Calculated properties

Mg₈Pt (I4/mmm, no. 139) / DFT (r2SCAN) / states at the Fermi level per eV per atom of its element (Pt 5d): 0.14
Tl₂PbMnBr₆ (R3̄, no. 148) / r2SCAN+U+rVV10 / sizes of spin moments (with spin-orbit coupling, Mn): 4.53 μB
Cu2HfTe3 (C2/m) / DFT (r2SCAN) / band centre from the valence band top (filled shells, Te 5p): -3.34 eV
C₁₄H₂₄Si₂ (C2/m, no. 12) / r2SCAN+rVV10 / mean Bader charge (Si): 2.96 e / mean Bader charge (C): -0.48 e / mean Bader charge (H): 0.04 e
Rb2BaNp2S7 (I4/mmm) / r2SCAN+rVV10 / band centre from the valence band top (filled shells, Np 5f): -1.40 eV / electrons per atom (filled shells, S 3p): 4.6 / band centre from the valence band top (filled shells, S 3p): -2.19 eV
SrAu₃Sn₃ (Pmmn, no. 59) / DFT (r2SCAN) / states at the Fermi level per eV per atom of its element (Sr 4d): 0.28 / states at the Fermi level per eV per atom of its element (Au 5d): 0.079 / states at the Fermi level per eV per atom of its element (Sn 5s): 0.067 / states at the Fermi level per eV per atom of its element (Sn 5p): 0.39
MnPd₉Sb₂ (P4/mmm, no. 123) / DFT (r2SCAN) / field gradient Vzz (Mn): 0.82 ×10²¹ V/m² / field gradient's asymmetry (Mn): 0.00 / quadrupole coupling size (Mn): 6.56 MHz / highest NQR line (Mn): 1.97 MHz / field gradient Vzz (Sb): 0.37 ×10²¹ V/m² / field gradient's asymmetry (Sb): 0.00
Cs2SnS3 (C2/m) / r2SCAN+rVV10 / mean Bader charge (Cs): 0.82 e / mean Bader charge (Sn): 1.55 e / mean Bader charge (S): -1.06 e
FeZn₂Ga (I4/mmm, no. 139) / DFT (r2SCAN) / interband ε2 (3 eV): 22 / interband ε2 (5 eV): 11
HfTi2Pd2 (I4/mmm) / DFT (r2SCAN) / states at Fermi level with spin-orbit coupling: 0.63 per eV per atom
FePt5Ag2 (I4/mmm) / DFT (r2SCAN) / interband ε2 (0.5 eV): 103 / interband ε2 (0.75 eV): 65 / interband ε2 (1 eV): 70 / interband ε2 (1.25 eV): 53 / interband ε2 (1.5 eV): 37 / interband ε2 (2 eV): 27
Sr₅Pt₂Au₂ (Cmce, no. 64) / DFT (r2SCAN) / mean Bader basin volume (Sr): 20.6 Å³ / mean Bader basin volume (Pt): 37.9 Å³ / mean Bader basin volume (Au): 43.7 Å³
CoAlO₃ (R3̄, no. 148) / r2SCAN+U / bulk over shear modulus: 1.63 / longitudinal sound speed: 9.57 km/s / transverse sound speed: 5.56 km/s / mean sound speed: 6.17 km/s / Debye temperature: 899 K / minimum lattice thermal conductivity: 2.8 W/(m K)
YPd3Ga2 (P6/mmm) / DFT (r2SCAN) / permittivity at 633 nm (ε1): -5.1 / permittivity at 633 nm (ε2): 12
NaLiAs₂S₄ (P1, no. 1) / r2SCAN shifted to the HSE06 gap / calculated onset above band gap: 0.07 eV / onset of direct absorption at 10 per μm: 2.67 eV / direct absorption at 589 nm: 0.00 per μm / efficiency of an ideal solar cell 0.5 μm thick by direct absorption: 17.4 %
Al₂MoO₄(SeO₃)₂ (Pnma, no. 62) / DFT (r2SCAN) / volume: 12.6 Å³/atom
Cs2Li2SnI6 (C2/m) / r2SCAN+rVV10 / mean Bader basin volume (Cs): 43.6 Å³ / mean Bader basin volume (Li): 4.4 Å³ / mean Bader basin volume (Sn): 25.1 Å³ / mean Bader basin volume (I): 59.3 Å³
SrMgSn(PO4)2 (P-1) / DFT (r2SCAN) / electron mass (at 5° from a): 0.88 m_e / electron mass (at 8° from b): 9.2 m_e / electron mass (at 8° from the normal to the ab plane): 29 m_e
SrLa2Mn2O7 (I4mm) / r2SCAN+U / field gradient Vzz (Sr): -4.80 ×10²¹ V/m² / field gradient's asymmetry (Sr): 0.00 / quadrupole coupling size (Sr): 35.4 MHz / highest NQR line (Sr): 5.90 MHz
Sc₂VTe₄ (Cm, no. 8) / hybrid DFT (HSE06) / calculated least direct gap: 0.96 eV
SrZrIr₂Al (I4̄m2, no. 119) / DFT (r2SCAN) / plasma frequency: 3.45 eV / rms Fermi velocity: 4.43 ×10⁵ m/s / resistivity times mean free path: 19.7 ×10⁻¹⁶ Ω m² / lowest plasma frequency: 3.20 eV / highest plasma frequency: 3.56 eV / resistivity times mean free path along best axis: 18.7 ×10⁻¹⁶ Ω m²
Ag₃SbF₈ (C222, no. 21) / r2SCAN+rVV10 shifted to the HSE06 gap / refractive index at long wavelengths: 1.60 / electronic permittivity: 2.54 / refractive index at 589 nm: 1.62 / birefringence at long wavelengths: 0.040 / birefringence at 589 nm: 0.040 / Abbe number: 26
AgAu₄Ga (Imma, no. 74) / DFT (r2SCAN) / absorption of a small sphere in water (400 to 700 nm): 25 μm²/μm³ / absorption of a small sphere in water (700 to 1350 nm): 1.8 μm²/μm³
CsCoAcF6 (Imma) / r2SCAN+U / electrons per atom (filled shells, Ac 5f): 0.4 / band centre from the valence band top (filled shells, Ac 5f): -3.79 eV / electrons per atom (filled shells, F 2p): 5.6 / band centre from the valence band top (filled shells, F 2p): -3.53 eV